formula, method, remark, result
PBr2 + H channel of gas-phase PHBr2 dissociation, PBE0-D3(BJ)//ωB97X-D3(BJ), not checked against measurements, 0 K bond dissociation energy 2.90 eV
gas-phase fragmentation [SiBr2I2]⁺ (rearranged structure) → [SiBrI2]⁺ + Br, ωB97M-V//ωB97X-D3(BJ), not checked against measurements, energy of dissociation at 0 K 1.60 eV